Computed values

ScZr₂Au₆ (C2/m, No. 12), neutral point defect Sc_Zr, 27 atoms per supercell / DFT-PBEsol / density of states within about 0.4 eV of the Fermi level 0.444 states/eV per atom
Zr₄NbGa₃ (I4/mcm, No. 140), point defect Ta_Zr, x_Ta = 4.17% / DFT-r2SCAN / density of states within about 0.4 eV of the Fermi level 0.893 states/eV per atom
Ta₂WMoS₈ (P3m1, No. 156), neutral point defect S_W, 48 atoms per supercell / rev-vdW-DF2 / density of states within about 0.4 eV of the Fermi level 0.415 states/eV per atom
LaZnSi (I4₁md, No. 109), neutral point defect V_Si, 30 atoms per supercell / DFT-r2SCAN / density of states within about 0.4 eV of the Fermi level 0.599 states/eV per atom
MgAg₄Al₂ (R3̄m, No. 166) / r²SCAN+SOC / density of states within about 0.4 eV of the Fermi level 0.263 states/eV per atom
In₃Al₂N₃As₂ (Cm, No. 8), neutral point defect V_N (site 2 of 3), 30 atoms per supercell / DFT-HSE06 / density of states within about 0.4 eV of the Fermi level 0.154 states/eV per atom
Ti₁₃Nb₃ (Amm2, No. 38) / DFT-r2SCAN / density of states within about 0.4 eV of the Fermi level 1.304 states/eV per atom
HfRhZn2 (Cmm2) / r²SCAN+SOC / density of states within about 0.4 eV of the Fermi level 0.534 states/eV per atom
Ga₆Al₂N₇P (P3m1, No. 156), point defect As_N (site 3 of 7), x_As = 3.57% / rev-vdW-DF2 / density of states within about 0.4 eV of the Fermi level 0.042 states/eV per atom
TaNbSn₄ (I4/mcm, No. 140), point defect Pb_Sn, 1 out of 16 / DFT-r2SCAN / density of states within about 0.4 eV of the Fermi level 0.526 states/eV per atom
Al₂Mo₄W (R3m, No. 160) / HSEsol / density of states within about 0.4 eV of the Fermi level 0.556 states/eV per atom / energy of mixing from Al2W5 and Al2Mo5 in the R-3m structure -19.77 meV/atom
La₂Ni (C2/m, No. 12) / DFT-HSE06 / density of states within about 0.4 eV of the Fermi level 0.933 states/eV per atom
Fe₂CoPt₃ (P4/mmm, No. 123) / AM05 / density of states within about 0.4 eV of the Fermi level 0.951 states/eV per atom / spin polarisation near the Fermi level -49.55 % / largest spin moment on one atom 2.942 μB
Sr2Zn4Ga3Ge (C222), Al substituting for Ga (4-fold site), 1 in 9 / BEEF-vdW / density of states within about 0.4 eV of the Fermi level 0.357 states/eV per atom
Ti₃VGe₄Si₄ (C2, No. 5), neutral point defect v_Ge (next to 3 Ge, 2 Si, 2 Ti and 3 V), 36 atoms per supercell / r²SCAN+SOC / density of states within about 0.4 eV of the Fermi level 0.413 states/eV per atom
Ti₄Mn₃Rh (Pmmm, No. 47), point defect Re_Mn (site 1 of 2), 1 out of 12 / DFT-r2SCAN (remark: doubtful) / density of states within about 0.4 eV of the Fermi level 0.688 states/eV per atom / spin polarisation near the Fermi level -61.46 % / net spin moment of the cell 6.264 μB / largest spin moment on one atom 2.064 μB
MnRhCoGa (F-43m), Fe substituting for Mn, 1 in 8 / OFR2 / density of states within about 0.4 eV of the Fermi level 0.539 states/eV per atom / spin polarisation near the Fermi level 54.15 % / net spin moment of the cell 33.96 μB / largest spin moment on one atom 3.168 μB
Ca2Ag3Ga4Al (P-4m2), neutral Ag vacancy (8-fold site), 30-atom cell / DFT-PBEsol / density of states within about 0.4 eV of the Fermi level 0.449 states/eV per atom
V₃Fe (Pm3̄n, No. 223), point defect Cr_Fe, 1 out of 8 / DFT-r2SCAN / density of states within about 0.4 eV of the Fermi level 0.829 states/eV per atom
cobalt distannide (I4/mcm, No. 140), point defect Ir_Co, 1 out of 8 / rev-vdW-DF2 / density of states within about 0.4 eV of the Fermi level 0.533 states/eV per atom
In₂BiSe (Fddd, No. 70) / r²SCAN+rVV10 / density of states within about 0.4 eV of the Fermi level 0.301 states/eV per atom
Y₈Sb₃PTe₄ (R3̄m, No. 166) / BEEF-vdW / density of states within about 0.4 eV of the Fermi level 0.413 states/eV per atom
Hf2Ta2V3C7 (R-3m) / TM / density of states within about 0.4 eV of the Fermi level 0.420 states/eV per atom
TaNiSi (Pnma, No. 62) / r²SCAN+SOC / density of states within about 0.4 eV of the Fermi level 0.548 states/eV per atom